Simulation summary

Within harmonic transition-state theory on optB88-vdW//rev-vdW-DF2, AlCl3* → AlCl2* + Cl* on the Al-terminated Ni2Al3(10-11) surface (remark: the same calculation in rev-vdW-DF2 missed its lab check on barriers) is found to have a log10 of the rate constant of the forward reaction in s⁻¹ at 200 °C of 7.8, a log10 of the rate constant of the forward reaction in s⁻¹ at 300 °C of 8.7, a log10 of the rate constant of the forward reaction in s⁻¹ at 400 °C of 9.4, a log₁₀(k_−1/s⁻¹), reverse step, per site with θ = 1 for each reacting adsorbate, T = 300 °C of 9.2 and a log10 of the reactive sticking coefficient at 300 °C of 0.0. Within rev-vdW-DF2//r2SCAN+rVV10, the reaction O-H* + Sb(NMe2)3 → O-Sb(NMe2)2* + HNMe2 (first ligand exchange) on silanol-terminated SiO2(101) in the α-cristobalite structure, α_OH = 4.9 OH/nm² (single silanols only) (periodic surface cell, 1.63 nm²) (remark: r2SCAN+rVV10 missed its lab check on barriers; a barrierless path may exist) is found to have an activation barrier from the adsorbed state of 0.09 eV, a transition-state energy relative to the separated reactants of -0.88 eV, an activation energy of the reverse reaction starting from an intermediate of 0.19 eV and an overall barrier height, largest energy difference between any state and a later, higher one, counting desorption of 0.09 eV.